DFT results

When Ti at the In position complexed with a vacant O site in bixbyite In2O3 (Ia-3) is calculated with DFT (r2SCAN), the E_rel (lowest found at r = 4.78 Å, q = +3, zero at the nearest pair) is 0.24 eV and the E_rel (lowest found at r = 4.98 Å, q = +3, zero at the nearest pair) is 0.13 eV.

When a Ba-on-Tb antisite defect in Tb2BaS4 (Pnma) (on the 4c site with fractional coordinates (0.07, 0.25, 0.39)) is calculated with r²SCAN+rVV10 with HSE06 band edges (remark: further charges may be stable), the ZPL of the conduction-band-to-defect transition (initial charge state 0) is 2.04 eV, the lattice reorganization energy λ (e⁻ capture, initial q = 0) is 0.64 eV, the average phonon energy ⟨ħω⟩ for electron trapping at a defect of charge 0 is 28 meV, the Huang–Rhys factor S (lower bound, electron capture, q = 0) is 22.5, the classical barrier for electron capture by multiphonon emission at a center of charge 0 is 0.78 eV and the PL band maximum ħω_max for radiative capture of a CBM electron in charge state 0 is 1.41 eV.